## I6MnRb2 (Fm-3m)
MS0 results
magnetization M: 0.33 Bohr magnetons per atom

## CuTe8V4(0 0 1) surface (F-43m), 16.1 Å film
DFT-PBEsol results
magnetization M: 0.45 Bohr magnetons per atom

## CoLa2O12Sr2Te2 (R-3)
PBEsol+SOC results
magnetization M: 0.16 Bohr magnetons per atom

## Br4Cl2ReTl2(1 1 0) surface (C2/m), 17.2 Å film
HISS results
remark: not the ground state
magnetization M: 0.33 Bohr magnetons per atom

## Cr3O8Zn2(1 0 0) surface (C2/m), 4.7 Å film
rMS-RPBEl results
magnetization M: 0.46 Bohr magnetons per atom

## AlMnRuTi (F-43m)
DFT-PBEsol results
magnetization M: 0.48 Bohr magnetons per atom

## CrIn2Se4 (Imma)
DFT-PBEsol results
magnetization M: 0.47 Bohr magnetons per atom

## CoCu2O2S2Sr2 (I4/mmm)
DFT-r2SCAN results
remark: doubtful: the run may have ended in a false, metastable or unconverged electronic or spin state
magnetization M: 0.25 Bohr magnetons per atom

## AlAsC2Mn4(11-20) surface (P-6m2), 4.4 Å film
HISS results
magnetization M: 1.61 Bohr magnetons per atom

## CrMn2Ni5 (I4/mmm)
DFT (LDA) results
remark: doubtful
magnetization M: 0.58 Bohr magnetons per atom

## O7Ti2V2(0 1 0) surface (C2/m), 4.3 Å film
r2SCAN+D3(BJ)-ATM results
magnetization M: 0.36 Bohr magnetons per atom

## Cr2ILiO6 (R3)
sX-LDA results
magnetization M: 0.60 Bohr magnetons per atom

## Mg5MnPt6 (Immm), (001) surface, 6.2 Å film
DFT-HSE06 results
magnetization M: 0.44 Bohr magnetons per atom

## Ca2I6Mn (R-3)
BEEF-vdW results
magnetization M: 0.56 Bohr magnetons per atom

## CuFePd8Pt (Cm)
AM05 results
magnetization M: 0.46 Bohr magnetons per atom

## AcCuO6Te (P312)
DFT-PBEsol results
magnetization M: 0.22 Bohr magnetons per atom

## RbCrVCl6 (P312), (11-20) surface, 12.4 Å film
HSE12s results
magnetization M: 0.67 Bohr magnetons per atom

## ZrFeSb (P63mc), (11-20) surface, 4.3 Å film
DFT-PBEsol results
magnetization M: 0.49 Bohr magnetons per atom

## FeNi4Zr (F-43m)
WC results
magnetization M: 0.62 Bohr magnetons per atom

## CoCu2(11-20) surface (P-6m2), 7.4 Å film
HSEsol results
magnetization M: 0.65 Bohr magnetons per atom

## Cs2K2OsO4 (C2/m), (010) surface, 12.8 Å film
r2SCAN+D3(BJ) results
magnetization M: 0.22 Bohr magnetons per atom

## UPdGa (P-62m), (10-10) surface, 11.7 Å film
DFT-PBEsol results
magnetization M: 0.81 Bohr magnetons per atom

## MnSi2 (manganese disilicide), (001)-oriented film, about 15 Å thick, with Ge for the outermost Si
DFT-HSE06 results
magnetization M: 0.56 Bohr magnetons per atom

## MoO4Tl (Cmmm)
WC results
magnetization M: 0.15 Bohr magnetons per atom

## CaCu3Ge2O12Si2 (C2/m)
DFT-PBEsol results
magnetization M: 0.15 Bohr magnetons per atom

## F8Fe2Mn(1 0 1) surface (I-42m), 8.7 Å film
WC results
remark: not the ground state; doubtful: the result may owe much to the strain of another method's geometry
magnetization M: 1.35 Bohr magnetons per atom

## Ge2Mn2Tm (I4/mmm)
DFT-HSE06 results
magnetization M: 1.86 Bohr magnetons per atom

## AlTi5Zn4(1 1 0) surface (P4/mmm), 7.9 Å film
DFT-r2SCAN results
remark: doubtful
magnetization M: 0.55 Bohr magnetons per atom

## MnPRb (P4/nmm)
DFT-HSE06 results
magnetization M: 1.26 Bohr magnetons per atom

## VCo3 (Pm-3m), (111) surface, 4.0 Å film
DFT-PBEsol results
remark: doubtful
magnetization M: 0.64 Bohr magnetons per atom

## F6MgMn2(0001) surface (R-3), 15.2 Å film
DFT-r2SCAN results
magnetization M: 1.11 Bohr magnetons per atom

## AgCrSrTe3(0 1 0) surface (P21/m), 4.2 Å film
DFT-HSE06 results
magnetization M: 0.50 Bohr magnetons per atom